DFT results

formula; space group; case; theory; remark; result
the aqueous oxidation of the Si-Sn bond of SiH3-SnH3 (a cluster model of SiGeSn) by H2O2; -; 3 further explicit waters, etchant at 1 mol/L, multistep oxidation; r²SCAN-D4/SMD//B3LYP-D4; "this method missed its lab check; the change with temperature is unreliable"; log10 of the Eyring rate per bond in s⁻¹ (80 °C, 1 mol/L of etchant) -1.5
gaseous RuBr2(CO)3; -; name: dibromotricarbonylruthenium; ωB97M-V//ωB97X-D3(BJ); -; ground-state spin multiplicity 1
a-SiO2 slab with 4.1 surface OH per nm²; -; "reaction MoF6 → MoF5* + F* at a full inhibitor layer of bis(dimethylamino)dimethylsilane (bound by SiMe2(NMe2)2 + H* → SiC4H12N* + C2H7N; 2.1 per nm²), less one molecule per cell,, supercell area of 1.45 nm²"; r²SCAN+rVV10; "not checked against measurements; a product has no bond to the surface, and might desorb; one patch of a glass that a learned potential made; the reference layer relaxed to a lower form; the slab has a lower form"; reaction energy (from the separated reactants to the adsorbed products) -0.78 eV
(0001) surface of β-Si3N4 bearing 6.0 NH2 and 6.0 NH per square nanometer; -; band of the symmetric N-H stretch of weakly hydrogen-bonded NH2 bonded to Si (9 modes per cell), simulation cell of 1.5 nm²; GGA-PBEsol; -; mean length of the stretching bonds 1.023 Å
CaAu2Ge2; I4/mmm; r2SCAN structure; LAK; -; "product ρλ of resistivity and mean free path (constant mean free path, along a) 17.2 ×10⁻¹⁶ Ω m²; product ρλ of resistivity and mean free path (constant mean free path, along c) 11.0 ×10⁻¹⁶ Ω m²; product ρλ of resistivity and mean free path (constant mean free path, from the conductivity's mean over directions) 14.5 ×10⁻¹⁶ Ω m²"
polar orthorhombic (space group No. 29) HfO2 co-substituted with Al (12.5% of cation sites) and Ge (6.25% of cation sites) plus compensating O-site vacancies (3.12% of O sites); -; zero external stress, one Hf26Al4Ge2O62 SQS supercell, one domain, index 1 for the long axis and 3 for the polar axis, pointing along P relative to fluorite; r²SCAN+rVV10; "not checked against measurements; the polar phase is strongly distorted"; "elastic constant C44 58 GPa; elastic constant C55 34 GPa; elastic constant C66 76 GPa"
adatom of lutetium on the L12 Al3Lu(111) surface terminated by both aluminum and lutetium; -; ideal, unreconstructed surface; RPBE; "the same calculation in r2SCAN missed its lab check on pure metals' adatoms; this ideal face wouldn't be stable in equilibrium"; "migration barrier 0.51 eV; activation energy of diffusion, formation plus migration (stoichiometric crystal at 300 °C) 1.71 eV"
a-Ga2O3; -; "O atom (bonded to 3 Ga; 2.54 Å from the defect) at interstitial H (charge +1; as a hydroxyl; nearest metals Ga at 2.4 Å, Ga at 2.5 Å, Ga at 2.6 Å, Ga at 2.6 Å and Ga at 2.7 Å)"; LAK on r²SCAN geometries; "such values missed their lab check; a learned potential made the glass"; quadrupole coupling C_Q of ¹⁷O 4.34 MHz
C15 Al2Ca; Fd-3m; -; r²SCAN + spin-orbit coupling; not checked against measurements; product ρλ of resistivity and mean free path (constant mean free path) 11.7 ×10⁻¹⁶ Ω m²
tetragonal (P42/nmc) HfO2:Y with Y at a cation-site fraction of 12.5% and compensating V_O at an O-site fraction of 3.12%; -; zero external stress, random alloy modelled by one Hf28Y4O62 SQS; r²SCAN+rVV10; "the tetragonal cell is distorted, and is tetragonal only on average; the cell is held, and may deform if free"; "mean Born effective charge of Y 3.95 e; mean Born effective charge of Hf 5.19 e; mean Born effective charge of O -2.60 e"
dissociation of adsorbed SiBr3Cl into SiBr2Cl* and Br* on Si-terminated t-WSi2(112) (tetragonal); -; -; optB88-vdW//rev-vdW-DF2; the same calculation in rev-vdW-DF2 missed its lab check; "activation barrier from the adsorbed reactant 0.34 eV; energy of the transition state relative to the gas-phase reactant -0.29 eV"
diamond cubic elemental silicon; Fd-3m, no. 227; substitutional germanium dopant (GeSi), with 1 × 10²⁰ cm⁻³ of charge-neutral defects; PBEsol (partly with r²SCAN force constants) + T-matrix and Boltzmann transport; the same calculation in r2SCAN missed its lab check; "mean phonon-defect scattering rate from the force-constant change alone (1 THz) 0.00032 ns⁻¹; mean phonon-defect scattering rate from the force-constant change alone (1.5 THz) 0.0020 ns⁻¹; mean phonon-defect scattering rate from the force-constant change alone (2 THz) 0.0086 ns⁻¹; mean phonon-defect scattering rate from the force-constant change alone (3 THz) 0.28 ns⁻¹; mean phonon-defect scattering rate from the force-constant change alone (4 THz) 2.8 ns⁻¹; mean phonon-defect scattering rate from the force-constant change alone (6 THz) 2.2 ns⁻¹"
the reaction RhH(PF3)2* → RhH(PF3)* + PF3* on Al/Rh-terminated RhAl(110); -; -; RPBE//rev-vdW-DF2; no saddle, as the path falls straight to the products; energy of the proposed path's top above the adsorbed reactant 0.67 eV
gaseous InMe(NH2); -; name: amido(methyl)indium; CCSD(T)//ωB97X-D3(BJ); "not checked against measurements; a structure keeps a stray imaginary mode"; "adiabatic electron affinity 1.56 eV; anion vertical detachment energy 1.77 eV"
hydrogenated amorphous silicon nitride (SiN:H) with 20% H (modelled as Si44N62H26); -; reaction Si-H + CH3OH → Si-OCH3 + H2 of one molecule with one Si-H bond, mean over 3 typical bonds; r²SCAN+rVV10; "this method missed its lab check on reaction energies; the glass is a bond-switching model"; reaction energy (from the free gas and the empty glass, with the by-product removed to the gas, negative if favourable) -0.62 eV
Ru(0001) fully covered with fcc-site H; -; "C atom (in CHF3, which has no bond to the surface; bonded to H and 3 F) of reacted CF3 (turned into CHF3 (with H from the slab, with no bond to the surface)), areal coverage of 0.99 per square nanometer"; PBEsol ΔSCF on r²SCAN+rVV10 geometries; "not checked against measurements; other products may be lower"; core-level C 1s binding-energy shift (relative to C bonded to 4 H in gaseous CH4, after adding the adsorbate-free surface's work function) 5.82 eV
atomic H adsorbed on fluorinated hexagonal La2O3(0001), with 15.0 F per nm²; -; surface concentration 0.83E14 cm-2; r²SCAN+rVV10; "one of several forms of this termination; the surface is metastable, as it has a lower form"; "net Bader charge on the adsorbate 0.57 e; vacuum level shift on adsorption -0.17 eV; magnitude of the adsorbate's Hirshfeld spin moment 0.00 μB"
gaseous BMe(OMe)2⁺; -; doublet, cation of: dimethoxy(methyl)borane; ωB97X-D3(BJ); -; zero-point energy 3.355 eV
Ca3Al2Ge2; Immm, no. 71; r2SCAN-optimized geometry with lattice parameters a < b < c; GGA-PBEsol; -; ballistic conductance per area (across the (111) plane) 0.254 ×10¹⁵ S/m²
isolated W adatom on Ag(111); -; -; r²SCAN+rVV10; this method missed its lab check on metal adatoms; adsorption energy from the free atom (negative if bound) -2.347 eV
TaN (tantalum(III) nitride); P-6m2, no. 187; aluminum diffusion by exchange with a vacancy, substitutional on the Ta site, paired with V_Ta; r²SCAN; a structure wasn't relaxed in its final electronic state; "Bader charge of Al (at the transition state) 2.33 e; magnetic moment of Al (at the transition state) 0.07 μB; relaxation volume (at the transition state) -2.4 Å³; shortest Al-N distance (at the transition state) 2.10 Å; shortest Al-Ta distance (at the transition state) 2.69 Å"
amorphous AlF3; -; reaction AlH2* + F* + H2(g) → AlH3* + HF(g) at a top Al atom (originally bonded to 5 F), 1.39 nm² cell; HSE06-D3(BJ)//r²SCAN+rVV10; "not checked against measurements; a state may be metastable; one site of one small amorphous model"; reaction energy of the ligand's uptake 2.09 eV
CuAl2; I4/mcm; Br migration by the interstitial mechanism; RPBE on rescaled r²SCAN geometries; "not checked against measurements; the small cell strains the interstitial, raising its energy; the small cell strains the saddle, raising its energy; the whole cell distorts at a saddle, so it may depend much on the cell's size; one hop wasn't confirmed by a DFT saddle, so a barrier may be higher"; "migration barrier for diffusion along [001] (without zero-point energy) 0.97 eV; migration barrier for diffusion along [001] (with zero-point energy from r2SCAN) 0.96 eV"
amorphous indium-zinc oxide (1:3 In:Zn); -; O atom (neighbours Zn at 1.98 Å (which has 4 O), In at 2.10 Å (5 O), In at 2.13 Å (5 O), In at 2.40 Å (6 O)), sample 1, generated by quenching, no defect introduced, smeared by 1 eV, energy axis anchored to the peak position measured for ZnO; r²SCAN with half a core hole; "not checked against measurements; a learned potential made the glass"; "peak cross-section of the O K-edge absorption (1st of 2 peaks) 0.70 Mb; peak cross-section of the O K-edge absorption (2nd of 2 peaks) 1.48 Mb"